crystal  symmetry  method  MLIP-predicted lowest ω_opt(Γ) (< 0 if imaginary) [1/cm]  highest Γ-point phonon frequency without LO-TO splitting (machine-learning potential) [1/cm]  lowest cell-doubling zone-boundary phonon frequency (MLIP, imaginary modes shown as negative) [1/cm]  frequency of the most unstable phonon mode with a machine-learned interatomic potential (negative, or 0 if all modes are stable) [1/cm]  highest phonon wavenumber calculated with a machine-learning force field [1/cm]  mean phonon frequency ⟨ω⟩ (MLIP) [1/cm]
orthorhombic MnIBr  P2221  PET-OMat, harmonic (on a structure that the potential relaxed and DFT didn't)  41  221  9  0  228  101